First-principles data

gas-phase ligand exchange Ni(CH2CHCH2)Cp + AlH3 → NiH(CH2CHCH2) + AlH2Cp / ωB97X-D3(BJ) / new Ni–H bond length in the first product 1.49 Å / BO_Mayer(Ni–H) of the new bond in product 1 0.83 / Hirshfeld stockholder charge on the first product's nickel atom 0.13 e / new Al–C bond length in the second product 2.23 Å / Mayer bond order of the new Al-C bond in the second product 1.88 / q_Hirshfeld(Al) in product 2 0.40 e
NiH(tmeda)Cl + SiHCl3 product channel of the gas-phase Ni(tmeda)Cl2 + SiH2Cl2 reaction, tmeda: tetramethylethylenediamine / ωB97X-D3(BJ) (remark: a ground state's spin is unsure) / new Ni–H bond length in the first product 1.56 Å / BO_Mayer(Ni–H) of the new bond in product 1 0.90 / Hirshfeld stockholder charge on the first product's nickel atom 0.18 e
NiH(tmeda)Cl + AlH2Cl product channel of the gas-phase Ni(tmeda)Cl2 + AlH3 reaction, tmeda: tetramethylethylenediamine / ωB97X-D3(BJ) (remark: a ground state's spin is unsure) / new Ni–H bond length in the first product 1.56 Å / BO_Mayer(Ni–H) of the new bond in product 1 0.90 / Hirshfeld stockholder charge on the first product's nickel atom 0.18 e
bimolecular gas-phase exchange Ni(CH2CHCH2)2 + BH3 → NiH(CH2CHCH2) + BH2CH2CHCH2 / ωB97X-D3(BJ) / new Ni–H bond length in the first product 1.49 Å / BO_Mayer(Ni–H) of the new bond in product 1 0.83 / Hirshfeld stockholder charge on the first product's nickel atom 0.13 e / new B–C bond length in the second product 1.57 Å / Mayer bond order of the new B-C bond in the second product 1.07 / q_Hirshfeld(B) in product 2 0.10 e